PBE+D3(BJ) run on BiAsSe2Te [R3m, #160] finished: elastic constant C13 = 27.75 GPa, elastic constant C33 = 51.12 GPa, elastic constant C44 = 35.52 GPa, VRH Poisson's ratio = 0.238
PBE+D3(BJ) run on Al2S2Se [P-3m1, #164] finished: elastic constant C13 = 8.89 GPa, elastic constant C33 = 43.60 GPa, elastic constant C44 = 8.44 GPa, VRH Poisson's ratio = 0.266
DFT (PBEsol) run on YAlN2 [P-4m2, #115] finished: elastic constant C13 = 130.9 GPa, elastic constant C33 = 170.6 GPa, elastic constant C44 = 35.39 GPa, VRH Poisson's ratio = 0.380, polycrystalline longitudinal sound velocity = 6.763 km s⁻¹, S-wave velocity of the polycrystalline material = 2.972 km s⁻¹
r²SCAN+rVV10 run on ScPb2SbO6 [P4/mmm] finished: elastic constant C13 = 97.75 GPa, elastic constant C33 = 306.1 GPa, elastic constant C44 = 87.05 GPa, VRH Poisson's ratio = 0.266, polycrystalline longitudinal sound velocity = 5.816 km s⁻¹, S-wave velocity of the polycrystalline material = 3.285 km s⁻¹
DFT (PBEsol) run on ordered Zr0.5Hf0.5N [P4/mmm, #123], cell parameters taken from ZrTiN2 finished: elastic constant C13 = 152.2 GPa, elastic constant C33 = 884.1 GPa, elastic constant C44 = 131.4 GPa, VRH Poisson's ratio = 0.278, polycrystalline longitudinal sound velocity = 7.523 km s⁻¹, S-wave velocity of the polycrystalline material = 4.171 km s⁻¹
DFT (PBEsol) run on ordered Mg0.5Zn0.5Se [R3m, #160] finished: elastic constant C13 = 35.94 GPa, elastic constant C33 = 97.31 GPa, elastic constant C44 = 15.92 GPa, VRH Poisson's ratio = 0.339, polycrystalline longitudinal sound velocity = 4.395 km s⁻¹, S-wave velocity of the polycrystalline material = 2.168 km s⁻¹
optB88-vdW run on TaVC2 [P4/mmm, #123], cell parameters taken from TaNbC2 finished: elastic constant C13 = 91.40 GPa, elastic constant C33 = 410.5 GPa, elastic constant C44 = 155.1 GPa, VRH Poisson's ratio = 0.186, polycrystalline longitudinal sound velocity = 6.633 km s⁻¹, S-wave velocity of the polycrystalline material = 4.120 km s⁻¹
PBE+D3(BJ) run on Sn2BrI3 [P3m1] finished: elastic constant C13 = 8.89 GPa, elastic constant C33 = 18.44 GPa, elastic constant C44 = 6.22 GPa, VRH Poisson's ratio = 0.287